When intermetallic ScMg4NbRh4 (Cmmm, no. 65) is calculated with r²SCAN, the bulk modulus K is 95 GPa. When LiPt8Cu15 (Fmmm) is calculated with r²SCAN, the bulk modulus K is 190 GPa. When RuTaO5 (ruthenium tantalum oxide) (P2_1/c, no. 14) is calculated with r²SCAN, the bulk modulus K is 149 GPa. When Lu3As5O12 (R3, no. 146) is calculated with r²SCAN, the bulk modulus K is 74 GPa. When BaSc6Ir6Al2Sb2 (P-4m2) is calculated with r²SCAN, the bulk modulus K is 86 GPa. When SrCa2SiO5 (R3m) is calculated with r²SCAN, the bulk modulus K is 101 GPa. When Bi5Ga2O12 (bismuth gallium oxide) (C2/m, no. 12) is calculated with r²SCAN, the bulk modulus K is 129 GPa. We ran r²SCAN on CeHf2N4 (cerium hafnium nitride) (Cmcm, no. 63) and found that its bulk modulus K is 216 GPa.